Al4Pt2RhAg [P4mm, no. 99] was studied in DFT (PBEsol), where its electronic density of states near the Fermi level (within about 0.2 eV) equals 0.346 states/eV per atom.

AlWSe4 [Cmmm, no. 65] was studied in SCAN, where its electronic density of states near the Fermi level (within about 0.2 eV) equals 0.637 states/eV per atom.

Cu2Ti [P6/mmm, no. 191] was studied in hybrid DFT (HSE06), where its electronic density of states near the Fermi level (within about 0.2 eV) equals 0.553 states/eV per atom, its ⟨vF⟩ equals 5.255 10⁵ m/s, its Hill shear modulus equals 60.60 GPa, its isotropic Young's modulus in the Voigt–Reuss–Hill (VRH) scheme equals 158.4 GPa, its C11 equals 249.9 GPa and its C12 equals 93.98 GPa.

Al4Cu2Ag [I4/mmm, no. 139] was studied in DFT (r2SCAN), where its electronic density of states near the Fermi level (within about 0.2 eV) equals 0.277 states/eV per atom.

Within DFT-LDA, Sn2InZr [P4/mmm, no. 123] is found to have an electronic density of states near the Fermi level (within about 0.2 eV) of 0.723 states/eV per atom and a ⟨vF⟩ of 5.521 10⁵ m/s.

Al3Ru5 [P-6m2, no. 187] was studied in r2SCAN-L, where its electronic density of states near the Fermi level (within about 0.2 eV) equals 0.718 states/eV per atom.

MnPdLaGe2 [I-4m2, no. 119] was studied in AM05+SOC, where its electronic density of states near the Fermi level (within about 0.2 eV) equals 0.489 states/eV per atom, its largest on-site spin moment equals 3.472 μ_B and its largest single-atom μ_orb (magnitude) equals 0.013 μ_B.

Within HSEsol+SOC, In3Ag [P4/mmm, no. 123] (remark: doubtful) is found to have an electronic density of states near the Fermi level (within about 0.2 eV) of 0.309 states/eV per atom.

Within r2SCAN+SOC, HfTiNS [P-3m1] is found to have an electronic density of states near the Fermi level (within about 0.2 eV) of 0.390 states/eV per atom.

Within hybrid DFT (HSE06), Ba2AuSi [R3m] is found to have an electronic density of states near the Fermi level (within about 0.2 eV) of 0.478 states/eV per atom, a ⟨vF⟩ of 3.733 10⁵ m/s, a Hill shear modulus of 7.57 GPa, an isotropic Young's modulus in the Voigt–Reuss–Hill (VRH) scheme of 19.66 GPa, a C11 of 51.69 GPa and a C12 of 8.23 GPa.

Within DFT (PBEsol), Zr2N [P42/mnm] is found to have an electronic density of states near the Fermi level (within about 0.2 eV) of 0.511 states/eV per atom.

Within GFN1-xTB (tight binding), TiMoSSe3 [P3m1] (+1.6% biaxial strain in the (0001) plane) (remark: doubtful: it relaxed to a cell whose proportions differ from the given one's by over 8%) is found to have an electronic density of states near the Fermi level (within about 0.2 eV) of 0.667 states/eV per atom, a ΔE vs. the undeformed cell of 4.775 meV atom⁻¹ and an average of the two in-plane principal stresses (tension taken as positive) of 2.261 GPa.

PtV [P4/mmm, no. 123] (uniaxial [001] strain of +2%) was studied in PBEsol+D3(BJ)-ATM, where its electronic density of states near the Fermi level (within about 0.2 eV) equals 0.670 states/eV per atom, its ⟨vF⟩ equals 4.813 10⁵ m/s, its ΔE vs. the undeformed cell equals 6.324 meV atom⁻¹ and its tension-positive uniaxial stress equals 7.766 GPa.

AuCuCa2N [P4/mmm, no. 123] was studied in BLYP, where its electronic density of states near the Fermi level (within about 0.2 eV) equals 0.428 states/eV per atom.

CuNiRuTa [I-4m2, no. 119] was studied in WC, where its electronic density of states near the Fermi level (within about 0.2 eV) equals 0.604 states/eV per atom and its ⟨vF⟩ equals 3.887 10⁵ m/s.

Co4NiTi [F-43m, no. 216] (using the TiIrCo4 cell parameters) was studied in DFT (r2SCAN) (remark: doubtful), where its electronic density of states near the Fermi level (within about 0.2 eV) equals 1.125 states/eV per atom, its spin polarisation of the electronic states near the Fermi level equals -61.83 % and its largest on-site spin moment equals 1.839 μ_B.